Calculated properties

RPBE on r2SCAN+rVV10 geometries predicts that the short-circuited Ir(110)/Pca2_1-Hf0.5Zr0.5O2(001)/Ir(110) heterostructure (tFE = 8 cation layers, ordered alloy, Ir (FCC) strained to match the FE, single domain, abrupt metal/FE interfaces, P = 0 for cubic fluorite) (remark: the same calculation in HSE06 missed its lab check) has an electron barrier (interface that the polarization points away from) of 2.03 eV, an electron barrier (interface that the polarization points toward) of 2.12 eV, a hole barrier (interface that the polarization points away from) of 2.13 eV and a hole barrier (interface that the polarization points toward) of 2.03 eV.